Simulation summary

Crystal  Symmetry  System  Method  Remark  Result
α-cristobalite SiO2(101) with 4.9 single silanols per nm²  -  band of the antisymmetric Mo-Cl stretch of Cl bonded to Mo (one mode per cell) at the reacting site after the step O-MoCl4* + H2O + H2O → O-MoCl3(OH)* + HCl + H2O (earlier: MoCl5 binds at O-H and loses Cl as HCl), 1.6 nm² cell  DFT-PBEsol  not checked against measurements; the product may have lower forms; less sure, as it couples to atoms that were held  infrared intensity (per cell, field normal to the surface) 0.5 km/mol
Co at the Σ5 (210)[001] symmetric tilt grain boundary in fcc Ir  -  substituting for Ir, 1.21 solute atoms per nm²  PBEsol + Landauer transport  the same calculation in r2SCAN missed its lab check on pure metals' clean boundaries; what a magnetic solute adds depends strongly on the functional; may not be converged  specific resistance added to the clean boundary's 0.037 fΩ m²; specific resistance 0.485 fΩ m²; mean electron reflection probability 50.1 %; Landauer conductance per area 1.032 ×10¹⁵ S/m²
4H-SiC  P63mc  interstitial Ar, in the lowest form on its migration path  DFT-HSE06  not checked against measurements  lowest principal value of the elastic dipole (positive if it expands the crystal) (charge 0) 15.7 eV; middle principal value of the elastic dipole (positive if it expands the crystal) (charge 0) 15.7 eV; highest principal value of the elastic dipole (positive if it expands the crystal) (charge 0) 53.1 eV
bare Pt(111)  -  reaction Mo(MeCp)(CO)2(NO) → Mo(MeCp)(CO)2* + NO* (Mo(MeCp)(CO)2(NO) = dicarbonyl(methylcyclopentadienyl)(nitrosyl)molybdenum), 1.07 nm² cell  rev-vdW-DF2//r2SCAN+rVV10  r2SCAN+rVV10 missed its lab check on barriers; its electronic state is in doubt  activation barrier (from the adsorbed state) 0.12 eV; transition-state energy (relative to the separated reactants) -2.59 eV
Si(CH3)2(OC(CF3)(CHC(CF3)(O))) on a (0001)-oriented ruthenium surface  -  -  rev-vdW-DF2  -  shortest bond from adsorbate Si to surface Ru 2.40 Å; shortest bond from adsorbate H to surface Ru 2.01 Å; shortest bond from adsorbate O to surface Ru 2.15 Å; shortest bond from adsorbate C to surface Ru 2.11 Å; longest C-Si bond length within the adsorbate 1.91 Å; Si-O bond length within the adsorbate 1.82 Å
gas-phase reaction Si(tBu)(NMe2)3 → SiH(NMe2)3 + Me2C=CH2  -  -  PBE0-D3(BJ)  -  magnitude of the transition state's imaginary frequency 657 cm-1; C-H distance in the transition state (breaking bond) 1.664 Å; Si-C distance in the transition state (breaking bond) 2.381 Å; Si-H distance in the transition state (forming bond) 1.596 Å
near-interface Si dangling bond with two Si neighbours and one O neighbour in Al:HfO2/SiO2/Si(001)  -  d = 0.5 Å into Si, interface 4: lower Si(001)/SiO2  HISS  one site in one model; shallow levels aren't counted  stable charge with the Fermi level at the VBM of Si 1 e; stable charge with the Fermi level at the CBM of Si 0.00 e
Be-doped rock-salt MgO (1 Be replacing Mg in 16 formula units)  -  single-domain (111) film, 0% epitaxial strain, R3m phase, pseudocubic setting a ≤ b ≤ c, T = 0 K, fixed strain  r2SCAN+rVV10 with PBEsol's Born charges and ε∞  this method missed its lab check; r2SCAN+rVV10 misses the rise in permittivity seen in real (Be,Mg)O films  lowest principal static permittivity 9.60; middle principal static permittivity 9.60; highest principal static permittivity 10.2